compound  space group  case  functional  remark  result
triclinic Li3Hg2In3SeS7  P1, #1  -  HSE  -  Hill shear modulus 17.76 GPa; VRH Young's modulus 46.85 GPa; energy relative to the composition-weighted average of Li3Hg2In3Se8 and Li3Hg2In3S8 in their P-4 forms 4.939 meV atom⁻¹; ν_H 0.319; longitudinal sound velocity v_l (polycrystalline) 3.799 km/s; polycrystalline shear wave velocity 1.959 km/s
Zr4AuGa  P4/mcc  (101) surface, 4.2 Å film  HSE  -  DOS within ~0.2 eV of E_F 0.866 states/eV per atom
NbRu6Al5  Immm  (001) surface, 19.1 Å film  HSE  -  work function 4.68 eV
orthorhombic ordered AlP0.4Sb0.6  Imm2, #44  -  HISS+SOC  -  calculated largest gap near E_F 1.221 eV; calculated gap between the highest occupied and lowest unoccupied levels 1.221 eV
FeCo4Ni2  Cm  -  MGGAC  -  magnetic moment 1.62 μB/atom
monoclinic LaPdAuSn2  P21/m, #11  (010) face, 6.9 Å thick film  PET-OMat-S (machine-learned potential)  -  specific surface energy 0.79 J/m2
cubic MgTaRuCo  F-43m, #216  -  WC  -  DOS within ~0.4 eV of E_F 0.321 states/eV per atom
orthorhombic Zr4Ti2NbBi  Amm2, #38  -  GGA-PBEsol  -  DOS within ~0.4 eV of E_F 1.196 states/eV per atom; Hill shear modulus 25.30 GPa; VRH Young's modulus 70.39 GPa; highest Γ-point phonon frequency of the simulation cell 219.4 cm⁻¹; energy relative to the composition-weighted average of Ti6NbBi and Zr6NbBi in their Amm2 forms 13.83 meV atom⁻¹; ν_H 0.391
ZnIn2Se4  -  Ga incorporated on the Zn sublattice (Ga_Zn) in a sheet, 1 in every 4 substituted  r²SCAN  -  cell length a 4.048 angstrom; thickness between the outermost atoms 10.14 angstrom; average of the 3 shortest interatomic distances from the doping site 2.408 angstrom; areal strain based on area per atom -0.482 %
AuCu5Ga2  I4/mmm  neutral Cu-on-Ga antisite, 32-atom cell, from the pure elements  GGA-PBEsol  -  formation enthalpy 0.35 eV
triclinic GaPO2S2  P1, #1  neutral P antisite on the Ga site (P_Ga), 36-atom supercell  RS-DDH  -  calculated largest gap near E_F 5.082 eV; calculated gap between the highest occupied and lowest unoccupied levels 5.082 eV
YNi2B2C  I4/mmm  (100) surface, 3.5 Å film  GGA-PBEsol  -  work function 4.40 eV
tetragonal K2MnCl4Br2  I4/mmm, #139  (101) face, 22.6 Å thick film  GGA-PBEsol  -  valence band maximum below the vacuum level 6.28 eV
Sr4ZnIn  P4/mmm  neutral Sr vacancy (4-fold site), 24-atom cell  r²SCAN+D3(BJ)-ATM+SOC  doubtful: a label or description may not fit the structure that was computed  DOS within ~0.4 eV of E_F 0.775 states/eV per atom
cubic ScRhCoIn  F-43m, #216  neutral Co vacancy defect (Vac_Co), 32-atom host supercell, chemical potentials taken from the elemental phases  r²SCAN+rVV10  -  formation enthalpy 0.27 eV
tetragonal IrRhGe4  I41/amd, #141  (100) face, 8.3 Å thick film  r²SCAN-L  doubtful: it includes the strain energy of another functional's geometry  specific surface energy 0.96 J/m2
monoclinic ZrS2Br2  C2/m, #12  -  LDA  -  hole eff. mass (directional harmonic avg.) 2.816 m_0
monoclinic Ga2Se3  C2/m, #12  2D sheet, layer number N = 1  HISS  -  E_vac − E_CBM 3.59 eV
BaSr3Zn2  P4mm  Zr substituting for Sr (13-fold site), 1 in 12  HSE  -  substitution energy 1.38 eV
tetragonal Mg4IrZn  I4/m, #87  Au incorporated on the Ir sublattice (Au_Ir), 1 in every 10 substituted  HSE  doubtful  substitution energy 0.22 eV
rhombohedral Al6BAs7  R3m, #160  Be incorporated on the B sublattice (Be_B), 1 in every 4 substituted  HSE  -  calculated largest gap near E_F 1.127 eV; calculated gap between the highest occupied and lowest unoccupied levels 0.000 eV
Rh2CuAl3  P4/mmm  (110) surface, 8.3 Å film  PET-OMat-S (machine-learned potential)  -  specific surface energy 1.49 J/m2
U2SO3Cl4  R3m  -  r²SCAN+D3(BJ)  doubtful: the cell and its end members may not have kept one structure  energy relative to the composition-weighted average of UO2Cl2 and US2Cl2 in their R-3m forms 8.860 meV atom⁻¹
hexagonal Ba3MnN3  P63/m, #176  -  PBEsol+DMFT  -  calculated bandgap energy 0.00 eV